Relaxed structures from a DFT study of these cases:
- a layer of atomic H on the N-terminated ε-TaN(10-11) surface; 9.5 H atoms/nm²
- subsurface interstitial H under the N-terminated ε-TaN(10-11) surface
- inward diffusion of H at the N-terminated ε-TaN(10-11) surface
- outward diffusion of H at the N-terminated ε-TaN(10-11) surface
- the transition state for diffusion of H into the N-terminated ε-TaN(10-11) surface

They can include metastable forms, forms that only their symmetry keeps from distorting, and reference structures, such as a clean host or a free molecule. Many lattices were held, and may come from another functional. Learned potentials proposed many of the starting structures, and made any amorphous part.

A slab (8 H, 45 N and 45 Ta atoms), relaxed in rev-vdW-DF2 with the first 33 atoms held:
98
Lattice="9.488 0 0 -3.4012 8.8574 0 0 0 25.2" pbc="T T F"
N 0.359 2.33 5.5
N 5.551 5.282 5.5
N 1.255 8.235 5.5
Ta 6.535 0.306 6.053
Ta 2.239 3.258 6.053
Ta -2.057 6.211 6.053
Ta 0.359 0.523 6.462
N 7.238 2.316 6.462
Ta 5.551 3.475 6.462
N 2.942 5.268 6.462
Ta 1.254 6.428 6.462
N -1.355 8.221 6.462
Ta 3.671 0.74 6.87
Ta -0.625 3.692 6.87
Ta 4.566 6.645 6.87
N 3.864 2.828 7.423
N -0.433 5.78 7.423
N 4.759 8.732 7.423
N 5.551 0.68 7.949
N 1.254 3.633 7.949
N 6.446 6.585 7.949
Ta 7.431 1.608 8.502
Ta 3.134 4.561 8.502
Ta -1.162 7.513 8.502
N 2.942 0.666 8.91
Ta 1.254 1.825 8.91
N -1.355 3.619 8.91
Ta 6.446 4.778 8.91
N 3.837 6.571 8.91
Ta 2.15 7.73 8.91
Ta 4.566 2.043 9.318
Ta 0.27 4.995 9.318
Ta 5.462 7.948 9.318
N -0.432 1.176 9.876
N 4.768 4.134 9.884
N 0.465 7.084 9.878
N 6.445 1.981 10.411
N 2.143 4.935 10.401
N -2.146 7.886 10.406
Ta 8.325 2.911 10.95
Ta 4.038 5.892 10.937
Ta -0.269 8.818 10.953
Ta 6.447 0.173 11.369
N 3.835 1.959 11.368
Ta 2.125 3.105 11.353
N -0.456 4.922 11.369
Ta -2.137 6.08 11.365
N 4.732 7.874 11.371
Ta 0.269 0.391 11.777
Ta 5.49 3.336 11.778
Ta 1.169 6.304 11.775
H 3.635 4.174 12
N 0.456 2.481 12.329
N 5.66 5.436 12.323
N 1.355 8.393 12.327
N 2.146 0.334 12.863
N 7.34 3.285 12.857
N 3.045 6.245 12.864
Ta 4.023 1.264 13.423
Ta -0.275 4.223 13.418
Ta 4.919 7.171 13.432
N 9.025 0.32 13.815
Ta 7.337 1.474 13.82
N 0.432 6.226 13.81
Ta -1.259 7.379 13.812
N 4.733 3.267 13.85
Ta 3.033 4.438 13.861
Ta 1.146 1.692 14.245
Ta 2.037 7.601 14.229
Ta 6.335 4.647 14.253
N 5.651 0.837 14.773
N 1.339 3.779 14.773
N 6.541 6.734 14.77
N 3.041 1.62 15.283
N -1.242 4.565 15.28
N 3.939 7.518 15.303
Ta 4.983 2.572 15.929
Ta 0.679 5.532 15.874
Ta 5.875 8.486 15.886
N 0.362 1.677 16.23
N 5.541 4.623 16.224
N 1.267 7.541 16.204
Ta 8.166 2.764 16.28
Ta 3.834 5.707 16.304
Ta -0.421 8.672 16.324
Ta 6.379 0.02 16.632
Ta 2.086 2.982 16.614
Ta -2.192 5.938 16.61
H 4.532 0.857 17.054
N 6.538 1.989 17.137
N -2.077 7.89 17.133
N 2.184 4.926 17.153
H 3.836 2.976 17.408
H -0.448 5.897 17.381
H 4.727 8.83 17.382
H 2.397 1.302 17.608
H 7.623 4.252 17.592
H 3.311 7.207 17.635

A slab (8 H, 45 N and 45 Ta atoms), relaxed in rev-vdW-DF2 with the first 33 atoms held:
98
Lattice="9.488 0 0 -3.4012 8.8574 0 0 0 25.2" pbc="T T F"
N 0.359 2.33 5.5
N 5.551 5.282 5.5
N 1.255 8.235 5.5
Ta 6.535 0.306 6.053
Ta 2.239 3.258 6.053
Ta -2.057 6.211 6.053
Ta 0.359 0.523 6.462
N 7.238 2.316 6.462
Ta 5.551 3.475 6.462
N 2.942 5.268 6.462
Ta 1.254 6.428 6.462
N -1.355 8.221 6.462
Ta 3.671 0.74 6.87
Ta -0.625 3.692 6.87
Ta 4.566 6.645 6.87
N 3.864 2.828 7.423
N -0.433 5.78 7.423
N 4.759 8.732 7.423
N 5.551 0.68 7.949
N 1.254 3.633 7.949
N 6.446 6.585 7.949
Ta 7.431 1.608 8.502
Ta 3.134 4.561 8.502
Ta -1.162 7.513 8.502
N 2.942 0.666 8.91
Ta 1.254 1.825 8.91
N -1.355 3.619 8.91
Ta 6.446 4.778 8.91
N 3.837 6.571 8.91
Ta 2.15 7.73 8.91
Ta 4.566 2.043 9.318
Ta 0.27 4.995 9.318
Ta 5.462 7.948 9.318
N -0.432 1.178 9.878
N 4.761 4.131 9.881
N 0.466 7.087 9.88
N 6.446 1.983 10.408
N 2.151 4.935 10.397
N -2.148 7.888 10.405
Ta 8.323 2.915 10.948
Ta 4.029 5.867 10.952
Ta -0.27 8.823 10.952
Ta 2.162 3.104 11.339
Ta 6.456 0.179 11.365
N 3.843 1.966 11.367
N -0.464 4.934 11.374
Ta -2.15 6.085 11.368
N 4.736 7.876 11.371
Ta 0.271 0.395 11.775
Ta 5.464 3.35 11.779
Ta 1.16 6.333 11.763
N 0.461 2.48 12.324
N 5.653 5.438 12.332
N 1.362 8.397 12.323
H 1.575 4.49 12.593
N 2.15 0.34 12.862
N 7.343 3.291 12.861
N 3.056 6.25 12.86
Ta 4.027 1.265 13.423
Ta -0.299 4.222 13.429
Ta 4.922 7.176 13.427
N 9.029 0.324 13.816
Ta 7.342 1.479 13.818
N 4.739 3.269 13.845
Ta 3.069 4.436 13.845
N 0.425 6.233 13.803
Ta -1.262 7.387 13.812
Ta 1.149 1.699 14.241
Ta 2.043 7.602 14.231
Ta 6.335 4.648 14.252
N 5.656 0.838 14.77
N 1.351 3.782 14.775
N 6.542 6.737 14.77
N 3.047 1.622 15.279
N -1.241 4.567 15.279
N 3.942 7.522 15.301
Ta 4.987 2.574 15.928
Ta 0.688 5.536 15.874
Ta 5.879 8.489 15.886
N 0.369 1.681 16.228
N 5.547 4.624 16.228
N 1.272 7.542 16.204
Ta 8.171 2.765 16.281
Ta 3.848 5.713 16.305
Ta -0.417 8.676 16.321
Ta 6.382 0.022 16.631
Ta 2.095 2.987 16.611
Ta -2.186 5.944 16.61
H 4.536 0.86 17.049
N 6.541 1.989 17.137
N 2.192 4.931 17.148
N -2.073 7.896 17.133
H 3.842 2.979 17.408
H -0.441 5.903 17.38
H 4.73 8.836 17.382
H 2.402 1.304 17.603
H 7.63 4.256 17.592
H 3.317 7.208 17.631

A slab (8 H, 45 N and 45 Ta atoms), relaxed in rev-vdW-DF2 with the first 33 atoms held:
98
Lattice="9.488 0 0 -3.4012 8.8574 0 0 0 25.2" pbc="T T F"
N 0.359 2.33 5.5
N 5.551 5.282 5.5
N 1.255 8.235 5.5
Ta 6.535 0.306 6.053
Ta 2.239 3.258 6.053
Ta -2.057 6.211 6.053
Ta 0.359 0.523 6.462
N 7.238 2.316 6.462
Ta 5.551 3.475 6.462
N 2.942 5.268 6.462
Ta 1.254 6.428 6.462
N -1.355 8.221 6.462
Ta 3.671 0.74 6.87
Ta -0.625 3.692 6.87
Ta 4.566 6.645 6.87
N 3.864 2.828 7.423
N -0.433 5.78 7.423
N 4.759 8.732 7.423
N 5.551 0.68 7.949
N 1.254 3.633 7.949
N 6.446 6.585 7.949
Ta 7.431 1.608 8.502
Ta 3.134 4.561 8.502
Ta -1.162 7.513 8.502
N 2.942 0.666 8.91
Ta 1.254 1.825 8.91
N -1.355 3.619 8.91
Ta 6.446 4.778 8.91
N 3.837 6.571 8.91
Ta 2.15 7.73 8.91
Ta 4.566 2.043 9.318
Ta 0.27 4.995 9.318
Ta 5.462 7.948 9.318
N -0.424 1.181 9.883
N 4.761 4.13 9.88
N 0.464 7.082 9.876
N 6.438 1.984 10.401
N 2.15 4.933 10.407
N -2.147 7.884 10.41
Ta 8.331 2.94 10.935
Ta 4.028 5.861 10.953
Ta -0.267 8.82 10.951
Ta 6.424 0.153 11.35
N 3.839 1.968 11.371
Ta 2.159 3.128 11.365
N -0.46 4.924 11.368
Ta -2.148 6.077 11.371
N 4.733 7.864 11.369
Ta 0.3 0.382 11.775
Ta 5.462 3.348 11.781
Ta 1.166 6.301 11.774
H 7.925 1.225 12
N 0.469 2.485 12.32
N 5.652 5.436 12.333
N 1.35 8.389 12.327
N 2.148 0.33 12.862
N 7.339 3.296 12.865
N 3.045 6.239 12.857
Ta 4.021 1.266 13.423
Ta -0.271 4.219 13.421
Ta 4.916 7.171 13.429
N 9.029 0.32 13.827
N 4.73 3.268 13.84
Ta 3.041 4.429 13.818
N 0.431 6.226 13.808
Ta -1.26 7.375 13.816
Ta 7.331 1.487 13.86
Ta 1.15 1.697 14.245
Ta 2.038 7.596 14.23
Ta 6.331 4.647 14.252
N 5.644 0.835 14.782
N 1.346 3.779 14.762
N 6.539 6.735 14.772
N 3.044 1.617 15.283
N -1.242 4.563 15.282
N 3.937 7.521 15.302
Ta 4.977 2.576 15.928
Ta 0.68 5.531 15.869
Ta 5.877 8.487 15.89
N 0.364 1.682 16.232
N 5.54 4.623 16.223
N 1.266 7.537 16.205
Ta 8.162 2.764 16.289
Ta 3.835 5.707 16.293
Ta -0.421 8.671 16.326
Ta 6.372 0.018 16.637
Ta 2.09 2.982 16.609
Ta -2.19 5.938 16.61
H 4.529 0.849 17.065
N 6.531 1.988 17.143
N 2.185 4.925 17.143
N -2.077 7.891 17.137
H 3.835 2.977 17.408
H -0.445 5.895 17.378
H 4.723 8.832 17.384
H 2.398 1.303 17.606
H 7.618 4.256 17.597
H 3.312 7.202 17.633

A slab (8 H, 45 N and 45 Ta atoms), relaxed in rev-vdW-DF2 with the first 33 atoms held:
98
Lattice="9.488 0 0 -3.4012 8.8574 0 0 0 25.2" pbc="T T F"
N 0.359 2.33 5.5
N 5.551 5.282 5.5
N 1.255 8.235 5.5
Ta 6.535 0.306 6.053
Ta 2.239 3.258 6.053
Ta -2.057 6.211 6.053
Ta 0.359 0.523 6.462
N 7.238 2.316 6.462
Ta 5.551 3.475 6.462
N 2.942 5.268 6.462
Ta 1.254 6.428 6.462
N -1.355 8.221 6.462
Ta 3.671 0.74 6.87
Ta -0.625 3.692 6.87
Ta 4.566 6.645 6.87
N 3.864 2.828 7.423
N -0.433 5.78 7.423
N 4.759 8.732 7.423
N 5.551 0.68 7.949
N 1.254 3.633 7.949
N 6.446 6.585 7.949
Ta 7.431 1.608 8.502
Ta 3.134 4.561 8.502
Ta -1.162 7.513 8.502
N 2.942 0.666 8.91
Ta 1.254 1.825 8.91
N -1.355 3.619 8.91
Ta 6.446 4.778 8.91
N 3.837 6.571 8.91
Ta 2.15 7.73 8.91
Ta 4.566 2.043 9.318
Ta 0.27 4.995 9.318
Ta 5.462 7.948 9.318
N -0.43 1.178 9.879
N 4.762 4.133 9.877
N 0.467 7.083 9.878
N 6.447 1.983 10.403
N 2.153 4.934 10.408
N -2.148 7.888 10.406
Ta 8.33 2.916 10.946
Ta -0.27 8.821 10.944
Ta 4.03 5.869 10.956
Ta 6.452 0.176 11.358
N 3.837 1.972 11.36
Ta 2.156 3.135 11.375
N -0.457 4.93 11.365
Ta -2.148 6.08 11.36
N 4.734 7.874 11.38
Ta 0.266 0.393 11.779
Ta 5.461 3.349 11.768
Ta 1.176 6.299 11.773
N 0.468 2.488 12.327
N 5.654 5.437 12.316
N 1.364 8.388 12.313
N 2.144 0.33 12.849
N 7.354 3.297 12.835
N 3.06 6.228 12.869
Ta 4.018 1.254 13.388
Ta -0.261 4.229 13.416
Ta 4.928 7.153 13.446
N 9.018 0.324 13.829
Ta 7.331 1.487 13.804
N 4.745 3.251 13.814
Ta 3.062 4.431 13.849
N 0.424 6.239 13.796
Ta -1.268 7.384 13.812
Ta 1.144 1.706 14.238
Ta 6.367 4.629 14.2
Ta 2.049 7.587 14.222
N 5.641 0.816 14.737
N 1.35 3.798 14.767
N 6.544 6.731 14.812
N 3.032 1.61 15.25
N -1.248 4.608 15.279
N 3.938 7.543 15.348
Ta 4.942 2.513 15.836
H 5.852 4.186 15.929
Ta 0.656 5.556 15.872
Ta 5.866 8.552 15.903
N 0.348 1.709 16.216
Ta 8.13 2.79 16.246
N 1.259 7.546 16.181
Ta -0.425 8.679 16.296
Ta 3.762 5.846 16.547
Ta 6.353 0.066 16.623
Ta 2.112 3.026 16.602
Ta -2.269 5.977 16.681
H 4.509 0.872 17.033
N 6.494 2.025 17.102
N -2.09 7.956 17.117
N 2.099 4.946 17.23
H 3.893 3.109 17.324
H 8.102 0.032 17.392
H -0.477 5.936 17.397
H 7.567 4.209 17.518
N 5.416 5.854 17.463
H 2.394 1.371 17.582
H 3.164 7.331 17.728

A slab (8 H, 45 N and 45 Ta atoms), relaxed in rev-vdW-DF2 with the first 33 atoms held:
98
Lattice="9.488 0 0 -3.4012 8.8574 0 0 0 25.2" pbc="T T F"
N 0.359 2.33 5.5
N 5.551 5.282 5.5
N 1.255 8.235 5.5
Ta 6.535 0.306 6.053
Ta 2.239 3.258 6.053
Ta -2.057 6.211 6.053
Ta 0.359 0.523 6.462
N 7.238 2.316 6.462
Ta 5.551 3.475 6.462
N 2.942 5.268 6.462
Ta 1.254 6.428 6.462
N -1.355 8.221 6.462
Ta 3.671 0.74 6.87
Ta -0.625 3.692 6.87
Ta 4.566 6.645 6.87
N 3.864 2.828 7.423
N -0.433 5.78 7.423
N 4.759 8.732 7.423
N 5.551 0.68 7.949
N 1.254 3.633 7.949
N 6.446 6.585 7.949
Ta 7.431 1.608 8.502
Ta 3.134 4.561 8.502
Ta -1.162 7.513 8.502
N 2.942 0.666 8.91
Ta 1.254 1.825 8.91
N -1.355 3.619 8.91
Ta 6.446 4.778 8.91
N 3.837 6.571 8.91
Ta 2.15 7.73 8.91
Ta 4.566 2.043 9.318
Ta 0.27 4.995 9.318
Ta 5.462 7.948 9.318
N -0.43 1.178 9.879
N 4.762 4.133 9.877
N 0.467 7.083 9.877
N 6.448 1.984 10.403
N 2.152 4.933 10.406
N -2.147 7.886 10.407
Ta 8.329 2.916 10.948
Ta -0.268 8.821 10.946
Ta 4.031 5.87 10.953
Ta 6.454 0.178 11.358
N 3.84 1.97 11.358
Ta 2.156 3.132 11.368
N -0.459 4.93 11.365
Ta -2.151 6.081 11.368
N 4.735 7.876 11.377
Ta 0.268 0.393 11.777
Ta 5.465 3.351 11.77
Ta 1.176 6.3 11.772
N 0.468 2.487 12.323
N 5.65 5.438 12.324
N 1.368 8.388 12.314
N 2.147 0.331 12.85
N 7.352 3.298 12.844
N 3.058 6.228 12.861
Ta 4.027 1.255 13.39
Ta -0.269 4.226 13.412
Ta 4.925 7.156 13.442
N 9.021 0.322 13.827
Ta 7.335 1.486 13.802
N 4.751 3.247 13.799
Ta 3.067 4.422 13.823
N 0.425 6.241 13.795
Ta -1.266 7.389 13.816
Ta 1.146 1.705 14.233
Ta 6.351 4.645 14.229
Ta 2.053 7.588 14.226
N 5.651 0.821 14.738
N 1.355 3.799 14.746
N 6.541 6.737 14.823
N 3.05 1.632 15.249
N -1.253 4.617 15.273
N 3.949 7.492 15.356
Ta 4.967 2.551 15.837
Ta 0.684 5.565 15.852
Ta 5.884 8.552 15.904
N 0.352 1.708 16.203
N 1.257 7.564 16.183
Ta 8.134 2.805 16.255
Ta -0.417 8.693 16.293
Ta 3.9 5.685 16.403
Ta 6.369 0.053 16.631
Ta 2.119 3.032 16.58
Ta -2.224 5.965 16.664
H 4.524 0.891 17.032
N 6.505 2.026 17.096
N 2.2 4.984 17.132
N -2.077 7.961 17.121
H 3.919 3.216 17.293
H 8.119 0.005 17.405
H -0.453 5.934 17.369
H 7.571 4.225 17.529
H 2.413 1.392 17.586
N 5.462 6.032 17.63
H 3.184 7.339 17.703
H 5.339 6.674 18.423

A slab (8 H, 45 N and 45 Ta atoms), relaxed in rev-vdW-DF2 with the first 33 atoms held:
98
Lattice="9.488 0 0 -3.4012 8.8574 0 0 0 25.2" pbc="T T F"
N 0.359 2.33 5.5
N 5.551 5.282 5.5
N 1.255 8.235 5.5
Ta 6.535 0.306 6.053
Ta 2.239 3.258 6.053
Ta -2.057 6.211 6.053
Ta 0.359 0.523 6.462
N 7.238 2.316 6.462
Ta 5.551 3.475 6.462
N 2.942 5.268 6.462
Ta 1.254 6.428 6.462
N -1.355 8.221 6.462
Ta 3.671 0.74 6.87
Ta -0.625 3.692 6.87
Ta 4.566 6.645 6.87
N 3.864 2.828 7.423
N -0.433 5.78 7.423
N 4.759 8.732 7.423
N 5.551 0.68 7.949
N 1.254 3.633 7.949
N 6.446 6.585 7.949
Ta 7.431 1.608 8.502
Ta 3.134 4.561 8.502
Ta -1.162 7.513 8.502
N 2.942 0.666 8.91
Ta 1.254 1.825 8.91
N -1.355 3.619 8.91
Ta 6.446 4.778 8.91
N 3.837 6.571 8.91
Ta 2.15 7.73 8.91
Ta 4.566 2.043 9.318
Ta 0.27 4.995 9.318
Ta 5.462 7.948 9.318
N -0.429 1.178 9.878
N 4.762 4.132 9.878
N 0.466 7.084 9.877
N 6.447 1.983 10.406
N 2.151 4.934 10.406
N -2.145 7.887 10.405
Ta 8.327 2.913 10.949
Ta 4.031 5.869 10.95
Ta -0.267 8.823 10.949
Ta 6.452 0.178 11.363
N 3.838 1.973 11.365
Ta 2.153 3.129 11.365
N -0.456 4.926 11.366
Ta -2.141 6.082 11.364
N 4.735 7.877 11.368
Ta 0.272 0.393 11.776
Ta 5.464 3.349 11.774
Ta 1.171 6.302 11.772
N 0.466 2.484 12.324
N 5.655 5.439 12.321
N 1.361 8.395 12.319
N 7.347 3.288 12.848
N 2.152 0.336 12.855
N 3.048 6.239 12.853
Ta 4.029 1.265 13.409
Ta -0.269 4.221 13.413
Ta 4.92 7.168 13.417
N 9.028 0.317 13.831
Ta 7.343 1.483 13.814
N 4.732 3.27 13.825
Ta 3.043 4.431 13.811
N 0.434 6.229 13.802
Ta -1.255 7.385 13.808
Ta 1.149 1.691 14.237
Ta 6.337 4.644 14.22
Ta 2.045 7.599 14.219
N 5.655 0.839 14.758
N 1.35 3.782 14.756
N 6.55 6.742 14.76
N 3.048 1.626 15.264
N -1.25 4.578 15.279
N 3.934 7.533 15.289
Ta 4.98 2.578 15.904
Ta 0.683 5.536 15.863
Ta 5.874 8.489 15.909
N 0.36 1.668 16.21
N 5.564 4.582 16.187
N 1.273 7.549 16.194
Ta 8.168 2.777 16.276
Ta 3.872 5.724 16.317
Ta -0.399 8.687 16.302
Ta 6.372 0.039 16.62
Ta 2.095 2.999 16.599
Ta -2.209 5.937 16.618
H 4.539 0.871 17.04
H 5.436 6.758 17.048
N 6.538 1.998 17.126
N 2.209 4.946 17.12
N -2.045 7.907 17.111
H 8.119 0.009 17.382
H 3.843 2.993 17.389
H -0.461 5.9 17.356
H 2.403 1.315 17.586
H 7.62 4.267 17.612
H 3.287 7.223 17.624

A slab (8 H, 45 N and 45 Ta atoms), relaxed in rev-vdW-DF2 with the first 33 atoms held:
98
Lattice="9.488 0 0 -3.4012 8.8574 0 0 0 25.2" pbc="T T F"
N 0.359 2.33 5.5
N 5.551 5.282 5.5
N 1.255 8.235 5.5
Ta 6.535 0.306 6.053
Ta 2.239 3.258 6.053
Ta -2.057 6.211 6.053
Ta 0.359 0.523 6.462
N 7.238 2.316 6.462
Ta 5.551 3.475 6.462
N 2.942 5.268 6.462
Ta 1.254 6.428 6.462
N -1.355 8.221 6.462
Ta 3.671 0.74 6.87
Ta -0.625 3.692 6.87
Ta 4.566 6.645 6.87
N 3.864 2.828 7.423
N -0.433 5.78 7.423
N 4.759 8.732 7.423
N 5.551 0.68 7.949
N 1.254 3.633 7.949
N 6.446 6.585 7.949
Ta 7.431 1.608 8.502
Ta 3.134 4.561 8.502
Ta -1.162 7.513 8.502
N 2.942 0.666 8.91
Ta 1.254 1.825 8.91
N -1.355 3.619 8.91
Ta 6.446 4.778 8.91
N 3.837 6.571 8.91
Ta 2.15 7.73 8.91
Ta 4.566 2.043 9.318
Ta 0.27 4.995 9.318
Ta 5.462 7.948 9.318
N -0.428 1.179 9.88
N 4.763 4.131 9.878
N 0.466 7.085 9.879
N 6.447 1.983 10.407
N 2.15 4.933 10.406
N -2.145 7.889 10.408
Ta 4.031 5.866 10.944
Ta -0.267 8.827 10.949
Ta 8.328 2.913 10.951
Ta 6.453 0.179 11.363
N 3.836 1.974 11.365
Ta 2.153 3.13 11.368
N -0.455 4.923 11.37
Ta -2.139 6.081 11.362
N 4.736 7.877 11.362
Ta 0.272 0.397 11.78
Ta 5.463 3.346 11.775
Ta 1.168 6.301 11.769
N 0.47 2.484 12.334
N 5.658 5.434 12.315
N 1.358 8.396 12.314
N 3.047 6.236 12.844
N 2.151 0.338 12.864
N 7.348 3.286 12.851
Ta 4.033 1.267 13.413
Ta -0.27 4.215 13.422
Ta 4.921 7.164 13.397
N 9.038 0.32 13.836
Ta 7.35 1.483 13.821
N 4.728 3.275 13.828
Ta 3.039 4.434 13.814
N 0.434 6.227 13.8
Ta -1.255 7.383 13.812
Ta 1.173 1.688 14.241
Ta 6.339 4.642 14.219
Ta 2.045 7.602 14.205
N 6.545 6.728 14.746
N 5.651 0.845 14.759
N 1.345 3.781 14.766
N 3.926 7.538 15.245
N 3.047 1.62 15.284
N -1.252 4.586 15.291
Ta 4.967 2.588 15.905
Ta 0.68 5.553 15.86
Ta 5.819 8.447 15.874
N 5.565 4.598 16.19
N 1.292 7.543 16.185
N 0.363 1.666 16.292
Ta 8.117 2.793 16.311
Ta 3.883 5.759 16.314
Ta -0.376 8.669 16.288
Ta 6.405 0.06 16.588
Ta 2.154 3.086 16.608
Ta -2.217 5.958 16.609
H 4.517 0.859 17.074
N 6.519 2.009 17.139
N 2.228 5 17.136
H 5.419 6.815 17.051
N -2.053 7.949 17.092
H 0.753 1.266 17.18
H 3.882 3.037 17.406
H -0.466 5.926 17.355
H 7.589 4.291 17.613
H 3.346 7.256 17.601
H 2.378 1.508 17.695

A slab (8 H, 45 N and 45 Ta atoms), relaxed in rev-vdW-DF2 with the first 33 atoms held:
98
Lattice="9.488 0 0 -3.4012 8.8574 0 0 0 25.2" pbc="T T F"
N 0.359 2.33 5.5
N 5.551 5.282 5.5
N 1.255 8.235 5.5
Ta 6.535 0.306 6.053
Ta 2.239 3.258 6.053
Ta -2.057 6.211 6.053
Ta 0.359 0.523 6.462
N 7.238 2.316 6.462
Ta 5.551 3.475 6.462
N 2.942 5.268 6.462
Ta 1.254 6.428 6.462
N -1.355 8.221 6.462
Ta 3.671 0.74 6.87
Ta -0.625 3.692 6.87
Ta 4.566 6.645 6.87
N 3.864 2.828 7.423
N -0.433 5.78 7.423
N 4.759 8.732 7.423
N 5.551 0.68 7.949
N 1.254 3.633 7.949
N 6.446 6.585 7.949
Ta 7.431 1.608 8.502
Ta 3.134 4.561 8.502
Ta -1.162 7.513 8.502
N 2.942 0.666 8.91
Ta 1.254 1.825 8.91
N -1.355 3.619 8.91
Ta 6.446 4.778 8.91
N 3.837 6.571 8.91
Ta 2.15 7.73 8.91
Ta 4.566 2.043 9.318
Ta 0.27 4.995 9.318
Ta 5.462 7.948 9.318
N -0.43 1.178 9.878
N 4.761 4.129 9.88
N 0.465 7.086 9.879
N 6.446 1.981 10.409
N 2.15 4.934 10.406
N -2.147 7.892 10.4
Ta 8.323 2.91 10.95
Ta 4.029 5.865 10.951
Ta -0.264 8.824 10.95
Ta -2.151 6.085 11.33
Ta 6.454 0.174 11.366
N 3.838 1.971 11.37
Ta 2.156 3.129 11.364
N -0.453 4.921 11.357
N 4.738 7.874 11.371
Ta 0.27 0.396 11.776
Ta 5.463 3.345 11.778
Ta 1.171 6.303 11.773
N 0.467 2.487 12.328
N 5.649 5.434 12.324
N 1.359 8.395 12.325
N 2.152 0.342 12.861
N 7.343 3.279 12.868
N 3.05 6.24 12.854
H -1.7 5.649 13.164
Ta 4.028 1.264 13.423
Ta -0.257 4.198 13.423
Ta 4.922 7.166 13.427
N 9.033 0.318 13.816
Ta 7.344 1.469 13.821
N 4.728 3.267 13.841
Ta 3.043 4.432 13.816
N 0.447 6.231 13.812
Ta -1.244 7.411 13.829
Ta 1.154 1.695 14.242
Ta 2.048 7.598 14.226
Ta 6.309 4.625 14.27
N 5.655 0.832 14.772
N 1.35 3.777 14.762
N 6.54 6.738 14.78
N 3.049 1.615 15.285
N -1.239 4.549 15.277
N 3.945 7.518 15.3
Ta 4.981 2.566 15.93
Ta 0.687 5.529 15.875
Ta 5.881 8.485 15.887
N 0.369 1.674 16.23
N 5.543 4.615 16.224
N 1.274 7.536 16.206
Ta 8.169 2.753 16.286
Ta 3.837 5.705 16.293
Ta -0.411 8.672 16.334
Ta 6.383 0.015 16.632
Ta 2.096 2.981 16.61
Ta -2.182 5.938 16.609
H 4.54 0.85 17.058
N 6.539 1.983 17.139
N 2.19 4.926 17.146
N -2.07 7.886 17.14
H 3.84 2.974 17.408
H -0.441 5.888 17.383
H 4.731 8.827 17.383
H 2.401 1.306 17.612
H 7.625 4.255 17.591
H 3.322 7.199 17.629

A slab (8 H, 45 N and 45 Ta atoms), relaxed in rev-vdW-DF2 with the first 33 atoms held:
98
Lattice="9.488 0 0 -3.4012 8.8574 0 0 0 25.2" pbc="T T F"
N 0.359 2.33 5.5
N 5.551 5.282 5.5
N 1.255 8.235 5.5
Ta 6.535 0.306 6.053
Ta 2.239 3.258 6.053
Ta -2.057 6.211 6.053
Ta 0.359 0.523 6.462
N 7.238 2.316 6.462
Ta 5.551 3.475 6.462
N 2.942 5.268 6.462
Ta 1.254 6.428 6.462
N -1.355 8.221 6.462
Ta 3.671 0.74 6.87
Ta -0.625 3.692 6.87
Ta 4.566 6.645 6.87
N 3.864 2.828 7.423
N -0.433 5.78 7.423
N 4.759 8.732 7.423
N 5.551 0.68 7.949
N 1.254 3.633 7.949
N 6.446 6.585 7.949
Ta 7.431 1.608 8.502
Ta 3.134 4.561 8.502
Ta -1.162 7.513 8.502
N 2.942 0.666 8.91
Ta 1.254 1.825 8.91
N -1.355 3.619 8.91
Ta 6.446 4.778 8.91
N 3.837 6.571 8.91
Ta 2.15 7.73 8.91
Ta 4.566 2.043 9.318
Ta 0.27 4.995 9.318
Ta 5.462 7.948 9.318
N -0.43 1.179 9.877
N 4.762 4.131 9.879
N 0.466 7.085 9.878
N 6.447 1.982 10.406
N 2.15 4.934 10.406
N -2.147 7.887 10.402
Ta 8.327 2.915 10.95
Ta 4.03 5.865 10.95
Ta -0.265 8.822 10.949
Ta 6.452 0.177 11.366
N 3.84 1.971 11.368
Ta 2.156 3.13 11.365
N -0.458 4.924 11.367
Ta -2.145 6.082 11.359
N 4.735 7.877 11.37
Ta 0.272 0.397 11.772
Ta 5.464 3.348 11.777
Ta 1.171 6.303 11.77
N 0.47 2.489 12.325
N 5.657 5.438 12.326
N 1.359 8.394 12.326
N 2.152 0.339 12.855
N 7.345 3.29 12.856
N 3.048 6.24 12.855
Ta 4.033 1.267 13.415
Ta -0.268 4.218 13.413
Ta 4.915 7.174 13.419
N 9.031 0.324 13.81
Ta 7.343 1.481 13.817
N 4.737 3.27 13.838
Ta 3.05 4.433 13.814
N 0.438 6.221 13.795
Ta -1.263 7.381 13.771
Ta 1.153 1.695 14.235
Ta 6.343 4.642 14.235
Ta 2.039 7.597 14.229
N 5.655 0.836 14.77
N 1.359 3.781 14.759
N 6.533 6.737 14.751
N 3.048 1.618 15.278
N -1.236 4.557 15.285
N 3.943 7.525 15.293
H -0.826 6.877 15.598
Ta 4.986 2.575 15.917
Ta 0.715 5.5 15.891
Ta 5.881 8.485 15.882
N 0.377 1.672 16.22
N 5.56 4.62 16.222
N 1.273 7.551 16.222
Ta 8.176 2.754 16.278
Ta 3.863 5.72 16.291
Ta -0.417 8.706 16.357
Ta 6.383 0.021 16.629
Ta 2.095 2.986 16.604
Ta -2.211 5.921 16.609
H 4.529 0.867 17.072
N 6.543 1.987 17.133
N 2.208 4.933 17.14
N -2.087 7.892 17.152
H 3.845 2.985 17.4
H -0.462 5.854 17.401
H 4.732 8.836 17.376
H 2.421 1.297 17.614
H 7.614 4.261 17.599
H 3.34 7.199 17.626
